DFT results

Q: What does r²SCAN+rVV10 give for trigonal Bi1 Br6 Ca1 Cs1 (P-31m) (remark: doubtful: it includes the strain energy of another functional's geometry)?
A: The energy difference ΔE with respect to the P312 ordered configuration is 66.74 meV per atom.